DFT results

formula & space group & case & functional & result \\
\hline
tungsten zirconium molybdenum sulfide (W2ZrMoS8) & Pmm2, No. 25 & - & rev-vdW-DF2 & computed E_gap 0.00 eV \\
lithium niobate-type TiMgO3 & - & W substitutional on Mg (W_Mg), 1 out of 8 & TM & M_tot per cell 2 μB; highest spin moment of any atom 1.329 μB \\
Nb3SeS & Cmcm & - & r2SCAN+D3(BJ) & avg. distance from S to its 5 NNs 2.564 Å \\
Bi2Se2Te & Immm, No. 71 & (100) face, 12.7 Å thin film & TASK & ionization potential (IP) 5.38 eV \\